First-principles data

BaSr₅S₂Se₄ (Cm) | hybrid DFT (HSE06) | Ba–neighbour distance averaged over the 6 closest atoms: 3.190 angstrom | Sr–neighbour distance averaged over the 6 closest atoms: 3.116 angstrom
Ba4AsSbBr2 (P2/m) | DFT (r2SCAN) | Ba–neighbour distance averaged over the 6 closest atoms: 3.452 angstrom
ordered Ba₀.₂₅Sr₀.₅Ca₀.₂₅S (Cmmm) | DFT (r2SCAN) | Ba–neighbour distance averaged over the 6 closest atoms: 3.139 angstrom
barium radium selenide (BaRaSe₂) (Pmmn), superlattice with 2/2 periodicity | DFT (r2SCAN) | Ba–neighbour distance averaged over the 6 closest atoms: 3.347 angstrom